Simulation summary

We ran PET-OMAD-S (machine-learned potential) on HfZrTi2Si4 in Pm (remark: without LO-TO splitting) and found that its ω_max(Γ) is 432 cm^-1.
We ran rev-vdW-DF2 on SnGe₄STe₄ in R3m, no. 160 ((112̄0)-plane biaxial strain: +0.75%) and found that its volume per atom is 27.4 Å³ per atom.
We ran Stillinger-Weber (force field) on Zn₆STe₅ in Cm, no. 8 ((010)-plane biaxial strain: +2%) and found that its strain-induced change in total energy is 6.824 meV/atom and its average in-plane normal stress (+ tensile, − compressive) is 2.027 GPa.
We ran DFT-LDA on CaSrHf₂O₆ in Amm2, no. 38 and found that its formation energy is -3.73 eV atom⁻¹.